{"compound": "amorphous Si3N4 with 4.3×10¹⁴ cm⁻² NH2 and 4.3×10¹⁴ cm⁻² NH", "system": "reaction tBuCOOH → O2CtBu* + H* (by O-H scission, opening one of the surface's Si-N bonds; tBuCOOH = pivalic acid), 1.16 nm² supercell, gas pressure 10 Pa", "method": "transition-state theory on r2SCAN+rVV10", "remark": "this method missed its lab check on sticking probabilities; its edge-sharing tetrahedra may be unusually reactive; one patch of a glass that a learned potential made; the slab has a lower form", "Arrhenius activation energy referenced to the adsorbed state at 250 °C [eV]": 0.46, "log10 of the pre-exponential factor for the reaction from the adsorbed state in s⁻¹ at 250 °C": 12.3, "log10 of the first-order rate constant for reaction of the adsorbed species, in s⁻¹, at 250 °C": 7.9, "common logarithm of the rate coefficient for the reverse process (per second) at 250 °C": 4.8, "base-10 logarithm of the per-site forward rate in s⁻¹ at 250 °C, assuming no reverse reaction": 3.9}
{"compound": "zincblende indium(III) phosphide", "system": "Ge_In", "method": "r2SCAN+rVV10 with HSE06 band edges", "remark": "this method missed its lab check", "maximum stable charge state, q_max [e]": 1, "minimum stable charge state [e]": 0.00}
{"compound": "thiophene adsorbed on TiN(111), with a full layer of O in the places of the next N, and H on one O in three", "system": "molecular adsorption, coverage 1.08 nm⁻²", "method": "r2SCAN+rVV10", "remark": "not checked against measurements; an idealized termination", "binding energy to the surface (negative if bound) [eV]": -0.53}
{"compound": "elementary step CH3C* + * → CH2C* + H* on C54-TiSi2(111) with Si termination", "method": "harmonic transition-state theory on optB88-vdW//rev-vdW-DF2", "remark": "the same calculation in rev-vdW-DF2 missed its lab check on barriers", "decadic logarithm of the forward rate coefficient in s⁻¹ at 200 °C": 6.3, "decadic logarithm of the forward rate coefficient in s⁻¹ at 300 °C": 7.3, "decadic logarithm of the forward rate coefficient in s⁻¹ at 400 °C": 8.0, "base-10 logarithm of the per-site reverse rate constant in s⁻¹ at 300 °C and unit coverages": 8.8}